DFT results

ZrO$_2$:Na (Pca2₁, 6.25% cation-site substitution, 4.69% of O sites vacant for charge balance), fully relaxed, single Zr$_{30}$Na$_2$O$_{61}$ SQS / r2SCAN+rVV10 / ECN of Na 5.3 / mean bond distance of Na to its bonded neighbours 2.350 Å / ECN of Zr 6.5 / mean bond distance of Zr to its bonded neighbours 2.134 Å / ECN of O 3.3 / mean bond distance of O to its bonded neighbours 2.138 Å